DFT results

rev-vdW-DF2 gives Ta2 cluster adsorbed on monolayer WSe$_{2}$ (unreacted with the surface) (remark: the same calculation in r2SCAN+rVV10 missed its lab check; rests on an intact structure that is metastable against reacting with the surface; the heaped form may be barely stable, or a saddle; the flat form isn't level) an energy of the heaped or upright form less the flat-lying form of 0.84 eV.

r²SCAN+rVV10 predicts that a 2-atom Co cluster on TiN(111), with a full layer of NH in the places of the next N (unreacted with the surface) (remark: this method missed its lab check; rests on an intact structure that is metastable against reacting with the surface; an idealized termination) has an energy of the heaped or upright form less the flat-lying form of 1.22 eV.

GGA-PBEsol gives a 4-atom W cluster on monolayer 1T-PtSe2 (unreacted with the surface) (remark: the same calculation in r2SCAN+rVV10 missed its lab check; rests on an intact structure that is metastable against reacting with the surface; the flat form isn't level) an energy of the heaped or upright form less the flat-lying form of -0.84 eV.

GGA-PBEsol gives Ti(0001)-supported Co4 cluster (unreacted with the surface) (remark: the same calculation in r2SCAN+rVV10 missed its lab check; includes a change of the slab's own moment; the program warned about an electronic state; the slab's magnetism may be an artefact; its magnetic state differs between methods) an energy of the heaped or upright form less the flat-lying form of 2.67 eV.

GGA-PBEsol predicts that Mo_2/hydroxylated α-Al$_{2}$O$_{3}$(0001) with 15.3 μ-OH per nm² (unreacted with the surface) (remark: the same calculation in r2SCAN+rVV10 missed its lab check; the flat form isn't level) has an energy of the heaped or upright form less the flat-lying form of -0.25 eV.

GGA-PBEsol predicts that a 2-atom Bi cluster on bare θ-TaN(0001), ending in Ta (unreacted with the surface) (remark: the same calculation in r2SCAN+rVV10 missed its lab check) has an energy of the heaped or upright form less the flat-lying form of 4.16 eV.

RPBE gives Mo(110)-supported Ta5 cluster (unreacted with the surface) (remark: the same calculation in r2SCAN+rVV10 missed its lab check) an energy of the heaped or upright form less the flat-lying form of 1.36 eV.

GGA-PBEsol predicts that Rh_3 on monolayer h-BN (unreacted with the surface) (remark: the same calculation in r2SCAN+rVV10 missed its lab check) has an energy of the heaped or upright form less the flat-lying form of -0.25 eV.

r²SCAN+rVV10 gives a cluster of 4 Mo atoms on α-cristobalite SiO$_{2}$(101) with 4.9 surface Cl per nm² (unreacted with the surface) (remark: this method missed its lab check; a much lower form may have been missed; rests on an intact structure that is metastable against reacting with the surface; the flat form may be barely stable, or a saddle) an energy of the heaped or upright form less the flat-lying form of -1.75 eV.

GGA-PBEsol gives Ta(110)-supported Rh5 cluster (unreacted with the surface) (remark: the same calculation in r2SCAN+rVV10 missed its lab check) an energy of the heaped or upright form less the flat-lying form of 3.21 eV.

GGA-PBEsol predicts that Mo 3-mer on clean Si(100) reconstructed p(2×2) with buckled dimers (unreacted with the surface) (remark: the same calculation in r2SCAN+rVV10 missed its lab check; an atom lies within the surface; may include a change of the surface itself; rests on an intact structure that is metastable against reacting with the surface; the flat form isn't level) has an energy of the heaped or upright form less the flat-lying form of -0.34 eV.

rev-vdW-DF2 predicts that a 3-atom Cu cluster on β-Si3N4(10-10) with 4.5 NH2 and 4.5 NH per nm² (unreacted with the surface) (remark: the same calculation in r2SCAN+rVV10 missed its lab check; may include a change of the surface itself) has an energy of the heaped or upright form less the flat-lying form of 0.05 eV.

RPBE gives W(110)-supported Re5 cluster (unreacted with the surface) (remark: the same calculation in r2SCAN+rVV10 missed its lab check) an energy of the heaped or upright form less the flat-lying form of 1.07 eV.

GGA-PBEsol predicts that Sb_5 on tetragonal W$_{2}$N (β-Mo$_{2}$N type), clean (001) surface (unreacted with the surface) (remark: the same calculation in r2SCAN+rVV10 missed its lab check; the surface is metastable, as it has a lower form) has an energy of the heaped or upright form less the flat-lying form of 4.02 eV.

r²SCAN+rVV10 predicts that Cu_3/Si$_{0.5}$Ge$_{0.5}$(100)-(2×1) with each surface dimer atom capped by one H (unreacted with the surface) (remark: this method missed its lab check; rests on an intact structure that is metastable against reacting with the surface; the flat form isn't level) has an energy of the heaped or upright form less the flat-lying form of 0.36 eV.

GGA-PBEsol predicts that Ta4 cluster adsorbed on monolayer WS$_{2}$ (unreacted with the surface) (remark: the same calculation in r2SCAN+rVV10 missed its lab check; rests on an intact structure that is metastable against reacting with the surface) has an energy of the heaped or upright form less the flat-lying form of -1.58 eV.